Crystal  Space group  Case  Functional  Remark  Result
Sn2Ca  P-3m1, trigonal  +4.5% uniaxial strain along [11-20], other dimensions held  HISS  doubtful  strain energy 14.48 meV atom⁻¹
GaBiO4  Cmmm  +6.75% shear strain between [100] and [001]  BEEF-vdW  -  strain energy 8.564 meV atom⁻¹; τ_shear 3.316 GPa
chalcopyrite ZnGeAs2  I-42d  +3.6% biaxial strain in the (110) plane  PBEsol  -  strain energy 24.55 meV atom⁻¹; average in-plane normal stress (+ tensile, − compressive) 4.662 GPa
AlBN2  Pmn2_1, orthorhombic  +1% biaxial strain in the (100) plane  PET-OMAD-S (machine-learned potential)  -  strain energy 3.068 meV atom⁻¹; average in-plane normal stress (+ tensile, − compressive) 6.074 GPa
GaRhS  Pmn2_1, orthorhombic  +2% uniaxial strain along [010]  PBEsol  -  strain energy 3.458 meV atom⁻¹; stress along the uniaxial loading direction (positive for tension) 3.542 GPa
AlNiCrTi  F-43m, cubic  +2.4% uniaxial strain along [001], other dimensions held  MACE-MPA-0 (machine-learned potential)  -  strain energy 4.658 meV atom⁻¹; stress along the uniaxial loading direction (positive for tension) 4.365 GPa
β-SrGeP2O8  -  -0.5% uniaxial strain along [010]  PBEsol  -  strain energy 0.210 meV atom⁻¹; stress along the uniaxial loading direction (positive for tension) -1.105 GPa
ordered Sr0.5Ca0.5I2  P2/m, monoclinic  -2% biaxial strain in the (100) plane  rev-vdW-DF2  -  strain energy 3.356 meV atom⁻¹; average in-plane normal stress (+ tensile, − compressive) -0.646 GPa
α-ZnP2  -  +2% biaxial strain in the (001) plane  PBEsol  -  strain energy 6.561 meV atom⁻¹; average in-plane normal stress (+ tensile, − compressive) 2.669 GPa
YPdP  P63/mmc  +3% biaxial strain in the (0001) plane, other dimensions held  PET-OMat-S (machine-learned potential)  -  strain energy 31.09 meV atom⁻¹; average in-plane normal stress (+ tensile, − compressive) 8.119 GPa
MgHfPd2  Fm-3m  +3% biaxial strain in the (111) plane  PET-OMat-S (machine-learned potential)  -  strain energy 18.25 meV atom⁻¹; average in-plane normal stress (+ tensile, − compressive) 5.508 GPa
SnPb2Se2Te  P-3m1, trigonal  +3% biaxial strain in the (10-10) plane  PBEsol  -  strain energy 12.62 meV atom⁻¹; average in-plane normal stress (+ tensile, − compressive) 2.237 GPa